Simulation summary

According to GFN1-xTB (tight binding), tetragonal AlB4N5 [I-4m2] (under biaxial strain of -1.5% in the (100) plane) has a calculated direct band gap of 2.393 eV.
According to RPA@r²SCAN, cubic B12Ti [Fm-3m] has a formation enthalpy of -0.09 eV/atom.
According to DFT-r2SCAN, KNaCu2S2 [Cm] (Cm order with 64% unlike pairs) has a formation enthalpy of -0.81 eV/atom.
According to CHGNet 0.3.0 (machine-learned potential), CoGeF4 [Pmn21] (remark: doubtful: it relaxed to a cell whose proportions differ from the given one's by over 8%) has a V/N of 15.2 Å3/atom.
At the DFT-PBEsol level, tetragonal F6MgV [P4/mmm] (P4/mmm-type order, 33% pairs of dissimilar atoms) shows a calculated E_gap of 0.00 eV.
At the DFT-PBEsol level, rhombohedral Cd6HgTe7 [R3m] shows a formation enthalpy of -0.34 eV/atom.
At the DFT-r2SCAN level, tetragonal Ga2Hg2Sr [P4/nmm] (under biaxial strain of -2% in the (110) plane) (remark: doubtful) shows a mean density of states in a window of roughly ±0.2 eV centred on EF of 0.326 states/eV per atom.
At the TM level, hexagonal O3Pu2 shows a net magnetization of 2.00 μB per atom.
At the PET-MAD-S 1.6 (machine-learned potential) level, orthorhombic B2GaIn2NP4 [Imm2] shows a bulk modulus B0 of 103 GPa.
According to DFT-PBEsol, cubic FNSi2Zn6 [Fm-3m] has a V/N of 14.4 Å3/atom.
At the DD-r²SCANH level, Ga4AlP5 [I-4m2] (at 4.5 GPa) shows a calculated direct band gap of 2.274 eV and a median optical transition energy E_med of 5.654 eV.
According to SevenNet-l3i5 (machine-learned potential), Ca4Ag3Ge [R-3m] (+0.8% uniaxial strain along [11-20]) has a strain energy per atom of 0.249 meV/atom and a uniaxial stress (tension positive) of 0.392 GPa.
According to DFT-PBEsol, rhombohedral Ba2O6SrU [R-3] has a calculated E_gap of 2.34 eV.
At the r²SCAN+rVV10 level, monoclinic Cl4MnSr [P2/m] shows a V/N of 26.8 Å3/atom.
According to sX-LDA, orthorhombic MoReTe4 [Pmmn] has a calculated E_gap of 0.00 eV.
At the WC level, cubic perovskite O3SiSr shows a formation enthalpy of -2.88 eV/atom. In experiments on O3SiSr (C2/c), the formation enthalpy is -1601 kJ/mol, or -3.319 eV/atom (298 K).